Calculated properties

Calculations on Al at the Ga position (Al_Ga) in AgGaSe2 (AGSe) [No. 115] (sublattice concentration 1/8) with GGA-PBEsol yield a substitution energy of -0.63 eV.

With PET-OMat-S (machine-learned potential), we obtain for I substituting for Se in Cs2AgNbSe4 [C2/c] (1 in 16) a substitution energy of 0.44 eV.

With r²SCAN, we obtain for Te at the Se position (Te_Se) in Sn2Co3Se2 [No. 166] (sublattice concentration 1/8) (remark: doubtful: it includes the strain energy of another functional's geometry) a substitution energy of 0.95 eV.

Calculations on Ir at the Rh position (Ir_Rh) in BiInRh [No. 216] (sublattice concentration 1/8) with r²SCAN yield a substitution energy of 0.53 eV.